monoclinic GaAlNSb in Cc, #9, (010)-oriented surface, 7.5 Å film
functional: r2SCAN+SOC
remark: doubtful: it includes the strain energy of another functional's geometry
surface energy: 0.64 J/m²

hexagonal YIrBi in P-62m, #189, (10-10)-oriented surface, 19.7 Å film
functional: vdW-DF-cx
remark: doubtful: it includes the strain energy of another functional's geometry
surface energy: 1.35 J/m²

orthorhombic YAlN2 in Pna2_1, #33, (010)-oriented surface, 10.5 Å film
functional: sX-LDA
remark: doubtful: it includes the strain energy of another functional's geometry
surface energy: 1.71 J/m²

trigonal PtNi3Cu2Al4 in P3m1, #156, (11-20)-oriented surface, 6.0 Å film
functional: r2SCAN+rVV10
surface energy: 1.87 J/m²

Sc3AgIn2 in P4/mmm, (110) surface, 9.5 Å film
functional: GGA-PBEsol
surface energy: 1.20 J/m²

cubic lithium iodide (LiI) in Fm-3m, #225, (110)-oriented surface, 10.5 Å film
functional: HSE06
surface energy: 0.19 J/m²

monoclinic MnAuO3 in P2_1/m, #11, (100)-oriented surface, 13.3 Å film
functional: PET-OMat-S (machine-learned potential)
remark: not the ground state
surface energy: 1.00 J/m²

hexagonal CaCuSn in P-62m, #189, (10-10)-oriented surface, 12.7 Å film
functional: r²SCAN
surface energy: 0.96 J/m²

rhombohedral VMo2C2 in R-3m, #166, (11-20)-oriented surface, 10.3 Å film
functional: HSE06
remark: doubtful: it includes the strain energy of another functional's geometry
surface energy: 3.12 J/m²

Fe2CoPdNi2 in C2/m, (100) surface, 7.5 Å film
functional: EAM (force field)
surface energy: 1.81 J/m²

rhombohedral barium hexafluorosilicate (BaSiF6) in R-3m, #166, (11-20)-oriented surface, 7.2 Å film
functional: PET-MAD-S 1.6 (machine-learned potential)
surface energy: 0.33 J/m²

triclinic Ag5In2Sn2 in P-1, #2, (010)-oriented surface, 20.3 Å film
functional: r²SCAN
surface energy: 0.59 J/m²

tetragonal SrCuGa2Al in I-4m2, #119, (100)-oriented surface, 8.4 Å film
functional: HSE06
remark: doubtful: it includes the strain energy of another functional's geometry
surface energy: 1.04 J/m²

tetragonal CaMgCu in P4/nmm, #129, (100)-oriented surface, 8.5 Å film
functional: PET-OMat-S (machine-learned potential)
surface energy: 0.67 J/m²

rhombohedral RuRh2Pd in R-3m, #166, (11-20)-oriented surface, 9.4 Å film
functional: vdW-DF3-opt2
remark: doubtful: it includes the strain energy of another functional's geometry
surface energy: 2.74 J/m²

rhombohedral SrAuAg2 in R3m, #160, (11-20)-oriented surface, 7.0 Å film
functional: MS0
remark: doubtful: it includes the strain energy of another functional's geometry
surface energy: 0.77 J/m²

tetragonal WMnNi2 in I4/mmm, #139, (100)-oriented surface, 7.1 Å film
functional: PET-OMat-S (machine-learned potential)
surface energy: 2.64 J/m²

orthorhombic ordered Cd0.2Hg0.8S0.4Se0.6 in Imm2, #44, (100)-oriented surface, 4.3 Å film
functional: r²SCAN
surface energy: 0.20 J/m²

L21 HfNi2Al, (110)-oriented surface, 4.3 Å film
functional: GGA-PBEsol
surface energy: 1.94 J/m²

Nb2WCrC2 in P4mm, (110) surface, 11.1 Å film
functional: LDA
remark: doubtful: it includes the strain energy of another functional's geometry
surface energy: 2.59 J/m²

cubic NbSi in P2_13, #198, (001)-oriented surface, 10.0 Å film
functional: HSE12s+SOC
remark: doubtful: it includes the strain energy of another functional's geometry
surface energy: 2.15 J/m²

tetragonal Co2Pt in I4/mmm, #139, (110)-oriented surface, 3.7 Å film
functional: HSE06
remark: doubtful: it includes the strain energy of another functional's geometry
surface energy: 1.64 J/m²

In5AsSb4 in R-3m, (11-20) surface, 8.4 Å film
functional: HSE12s
remark: doubtful: it includes the strain energy of another functional's geometry
surface energy: 0.42 J/m²

tetragonal TaCo3 in I4/mmm, #139, (100)-oriented surface, 7.2 Å film
functional: EAM (force field)
surface energy: 2.21 J/m²

orthorhombic ordered W0.5Mo0.5Ge2 in Cmmm, #65, (010)-oriented surface, 4.1 Å film
functional: r²SCAN
surface energy: 1.55 J/m²

tetragonal Li2RaSiS4 in I-42m, #121, (100)-oriented surface, 9.9 Å film
functional: N12
remark: doubtful: it includes the strain energy of another functional's geometry
surface energy: 0.41 J/m²

NiAsO4 in I41md, (100) surface, 9.3 Å film
functional: r2SCAN+rVV10
surface energy: 0.99 J/m²

trigonal Nb2CuCS2 in P3m1, #156, (11-20)-oriented surface, 6.6 Å film
functional: HSEsol
remark: doubtful: it includes the strain energy of another functional's geometry
surface energy: 1.57 J/m²

monoclinic Ca2Cu2Ga in C2/c, #15, (100)-oriented surface, 13.7 Å film
functional: PET-MAD-S 1.6 (machine-learned potential)
surface energy: 0.79 J/m²

monoclinic ordered In0.2Al0.8As0.6Sb0.4 in Cm, #8, (010)-oriented surface, 8.4 Å film
functional: r²SCAN
surface energy: 0.66 J/m²

trigonal Mg4Pd2Ag3 in P-3m1, #164, (10-10)-oriented surface, 3.9 Å film
functional: r²SCAN
surface energy: 1.15 J/m²

rhombohedral ordered Ag3In0.5Al0.5 in R-3, #148, (11-20)-oriented surface, 11.5 Å film
functional: LDA
remark: doubtful: it includes the strain energy of another functional's geometry
surface energy: 1.04 J/m²